Calculated properties

PBE0-D3(BJ)//ωB97X-D3(BJ) run on gas-phase dissociative ionization e⁻ + TaO(OMe)2 → Ta(OMe)2⁺ + O + 2 e⁻ (remark: not checked against measurements; a ground state's spin is unsure) finished: 0 K thermochemical threshold energy = 14.13 eV
B2GP-PLYP-D3(BJ)//ωB97X-D3(BJ) run on gas-phase dissociative ionization e⁻ + ZrCp(NH2)3 → Zr(NH2)3⁺ + Cp + 2 e⁻ (remark: not checked against measurements) finished: 0 K thermochemical threshold energy = 10.02 eV
B2GP-PLYP-D3(BJ)//ωB97X-D3(BJ) run on gas-phase dissociative electron attachment e⁻ + ZnEtCl → ZnCl + C2H5⁻ (remark: not checked against measurements) finished: 0 K thermochemical threshold energy = 3.23 eV
ωB97M-V//ωB97X-D3(BJ) run on the gas-phase dissociative electron attachment e⁻ + MoEtCl → MoEt + Cl⁻ (remark: not checked against measurements) finished: 0 K thermochemical threshold energy = 0.90 eV